{"formula": "Ir at the Σ3 (111)[1-10] symmetric tilt grain boundary in bcc Mo", "case": "most stable site, one solute atom per 0.69 nm²", "xc": "r2SCAN", "distance from the Ir solute to the nearest Mo atom [Å]": 2.48, "QTAIM charge of the Ir solute [e]": -1.51, "V_Vor(Ir solute) [Å^3]": 15.2}